Calculated properties

Q: What does LAK ΔSCF on r2SCAN geometries give for a Zn atom (neighbours O at 1.87, 1.88 and 1.92 Å; nearest metal In at 3.02 Å; 2.2 Å from the defect) at an O vacancy (charge +2; the missing O was bonded to 1 In, 1 Ga and 1 Zn; nearest metals In at 2.2 Å, Zn at 2.2 Å, Ga at 2.8 Å, Zn at 3.1 Å and In at 3.5 Å) in low-density a-InGaZnO4 (ρ = 5.24 g/cm³) (remark: not checked against measurements; a learned potential made the glass; includes a lasting rearrangement of the glass; without the cell's charged background, about 0.2 eV higher per unit of positive charge)?
A: The Zn 2p XPS binding energy shift vs. the mean over Zn atoms in the defect-free film is 0.75 eV.